First-principles data

Within PBEsol, AgLiMnAsTe4 in #82 is found to have an average volume per atom of 30 Å³/atom.

Within PBEsol, Cu4Al2InBS8 in #5 (-0.5% biaxial strain in the (001) plane) is found to have an average volume per atom of 18 Å³/atom.

Within vdW-DF-cx, Hf3TiS4Se4 in #164 (+0.5% biaxial strain in the (0001) plane) is found to have an average DOS within approximately ±0.4 eV of the Fermi level of 0.163 states/eV per atom.

Within HSE06, BeTe in #216 (+0.8% biaxial strain in the (111) plane) is found to have a calculated bandgap of 2.6 eV. In the lab, unstrained BeTe (F-43m) shows a band gap of 2.8 eV.